[r²SCAN] Ni₂PdHfSi₄ [Pm, No. 6], -2.4% [001] uniaxial strain (remark: doubtful: it relaxed to a cell whose proportions differ from the given one's by over 8%): density of states within about 0.2 eV of the Fermi level = 0.397 states/eV per atom, energy relative to the unstrained cell = 2.247 meV/atom, uniaxial stress, positive in tension = -1.983 GPa
[PBEsol] TaMn2Ga [P4/mmm]: density of states within about 0.2 eV of the Fermi level = 0.657 states/eV per atom, mean Fermi velocity = 2.528 10⁵ m/s, spin polarisation near the Fermi level = -63.92 %, shear modulus (Hill average) = 100.1 GPa, Young's modulus (Hill average) = 259.7 GPa, elastic constant C11 = 348.2 GPa
[LDA] NbVCrN₃ [I4mm, No. 107]: density of states within about 0.2 eV of the Fermi level = 0.657 states/eV per atom, spin polarisation near the Fermi level = -7.95 %, largest spin moment on one atom = 1.638 μB, magnetocrystalline anisotropy (positive for an easy axis) = 0.019 meV/atom, magnetocrystalline anisotropy per volume (positive for an easy axis) = 0.328 MJ/m³, orbital moment of the most magnetic element = -0.035 μB
[PBEsol+D3(BJ)] AlZnCu₄ [C2/m, No. 12]: density of states within about 0.2 eV of the Fermi level = 0.271 states/eV per atom
[mBEEF] InGa3BAs5 [R3m], at 2 GPa: density of states within about 0.2 eV of the Fermi level = 0.025 states/eV per atom
[r²SCAN] Co2NbGe2 [P4/mbm] (remark: doubtful): density of states within about 0.2 eV of the Fermi level = 0.756 states/eV per atom
[optB86b-vdW] h-Al₂Ti: density of states within about 0.2 eV of the Fermi level = 0.438 states/eV per atom
[rVV10] MnGeS₄ [C2/m, No. 12]: density of states within about 0.2 eV of the Fermi level = 0.242 states/eV per atom, spin polarisation near the Fermi level = -4.29 %, shear modulus (Hill average) = 24.31 GPa, Young's modulus (Hill average) = 61.87 GPa, largest spin moment on one atom = 2.697 μB, Poisson's ratio (Hill average) = 0.273